Crystal, Symmetry, Case, Functional, Remark, Result
WMoSn, I4/mmm, "Nb substituting for Mo, 1 in 10", DFT (r2SCAN), -, lattice constant a 3.203 Å; lattice constant c 22.00 Å; mean distance from the doped site to its 13 nearest neighbours 2.960 Å; change in volume per atom 0.576 %
Fe2Pt3Al, Cmmm, "(010) surface, 5.8 Å film", HISS, -, net moment 1.20 μB/atom
(110) MnFe2Ge surface, F-43m, 4.0 Å film, PBEsol+SOC, -, "density of states within about 0.2 eV of the Fermi level 0.818 states/eV per atom; largest spin moment on one atom 2.970 μB; largest orbital moment on one atom, in size 0.054 μB"
RhIn2, Fm-3m, -, PET-MAD-S 1.6 (machine-learned potential), -, energy of formation -0.41 eV/atom
Zr3Pd4Sb4, I-42m, "neutral Zr vacancy (site 2 of 2), 33-atom cell, from the pure elements", DFT (PBEsol), -, defect formation energy 3.77 eV
Ti2W2Ru6CoNi5, I-42m, -, DFT (r2SCAN), -, density 11.51 g/cm³; mean distance to the nearest neighbour 2.587 Å; lattice constant a 5.248 Å; lattice constant c 14.90 Å; mean distance from Co to its 12 nearest neighbours 2.592 Å; mean distance from Ni to its 12 nearest neighbours 2.622 Å
Nb14WPt, Cmmm, "neutral C in an interstitial position, 32-atom cell, from the pure elements", DFT (r2SCAN), -, defect formation energy -0.60 eV
Ni6Ag2CoCu3Sn4, Cm, -, DFT (r2SCAN), -, net moment 0.12 μB/atom
InAl7P2As6, Pm, "neutral interstitial P, 32-atom cell", hybrid DFT (HSE06), -, computed widest gap near the Fermi level 0.270 eV; computed gap between filled and empty levels 0.000 eV
(11-20) Zr2Ni4ZnAl surface, P-3m1, 10.1 Å film, DFT (PBEsol), -, density of states within about 0.2 eV of the Fermi level 0.722 states/eV per atom
Ba3Rh2O7, I4/mmm, "neutral Ba vacancy (12-fold site), 24-atom cell, from the pure elements", rMS-RPBEl, doubtful: it includes the strain energy of another functional's geometry, defect formation energy 6.67 eV
Al4Hf2ZrC6, R3m, "substitutional Pb on the Al site (site 3 of 4), 1 in 16", DFT (PBEsol), -, substitution energy 3.66 eV
Ti6Al2P, P-62m, "neutral antisite P on the Al sublattice, 54-atom cell", DFT (LDA), -, density of states within about 0.4 eV of the Fermi level 0.954 states/eV per atom
Cr2Ti3NbN6, P3m1, -, hybrid DFT (HSE06), -, density of states within about 0.4 eV of the Fermi level 0.251 states/eV per atom; spin polarisation near the Fermi level -9.79 %; largest spin moment on one atom 2.569 μB
CaZrP, P4/nmm, "(100) surface, 14.4 Å film", DFT (LDA), doubtful: it includes the strain energy of another functional's geometry, surface energy 1.43 J/m2
HfSnO4, Cmmm, -, hybrid DFT (HSE06), -, volume 12.3 Å³/atom
Ti6Al2C, Fm-3m, "(111) surface, 9.4 Å film", BEEF-vdW, -, density of states within about 0.2 eV of the Fermi level 1.251 states/eV per atom; spin polarisation near the Fermi level 18.93 %; largest spin moment on one atom 0.478 μB
Sr2NiCuP2, P-6m2, "(11-20) surface, 4.0 Å film", DFT (r2SCAN), -, surface energy 1.01 J/m2
Ba2Cu2HfS5, C2/m, -, DFT (r2SCAN), -, energy of formation -1.68 eV/atom
K2CdCl4, C2/m, "(100) surface, 11.5 Å film", optB88-vdW, -, electron affinity 2.74 eV
TiMnTe8, P422, -, HISS, doubtful: it relaxed to a cell whose proportions differ from the given one's by over 8%, computed band gap 0.00 eV
Rh3Sn, P6_3/mmc, -, DFT (r2SCAN), -, lattice constant a 5.593 Å; lattice constant c 4.464 Å
CsCoC4O4, I-4, "neutral Co vacancy, 40-atom cell", r²SCAN+rVV10, doubtful: the cell isn't fully relaxed, net spin moment of the cell 1 μB; largest spin moment on one atom 0.040 μB
BeSiSb2, I-42d, -, TASK, -, hole mass (harmonic mean over directions) 0.167 m_e
CrAsTe, Pca21, "(100) surface, 9.4 Å film", SCAN+rVV10, -, largest spin moment on one atom 3.336 μB
TiSn3S2Se6, P3m1, "substitutional Zr on the Ti site, 1 in 4", rVV10, -, substitution energy -0.92 eV
AuAlS2, C2/c, "(001) surface, 14.6 Å film", DFT (PBEsol), -, electron affinity 4.27 eV
Pt3TeS4Se, -, "substitutional I on the S site (site 1 of 2) in a sheet, 1 in 16", DFT (LDA), doubtful: it includes the strain energy of another functional's geometry, substitution energy 0.54 eV
Li2MnSnSe4, I-4, "neutral Se vacancy, 32-atom cell", DFT (r2SCAN), -, net spin moment of the cell 0.000 μB; largest spin moment on one atom 4.436 μB
Pb2SnSTe2, Cm, -, hybrid DFT (HSE06), -, volume 31.6 Å³/atom
AgInSe2, R3m, "(11-20) surface, 8.6 Å film", r²SCAN+D3(BJ), -, ionization energy 5.70 eV
B5N2P2As, I-4m2, "Zn substituting for B (next to 2 N), 1 in 25", DFT (r2SCAN), -, lattice constant a 3.014 Å; lattice constant c 21.59 Å; mean distance from the doped site to its 2 nearest neighbours 2.006 Å; change in volume per atom 1.747 %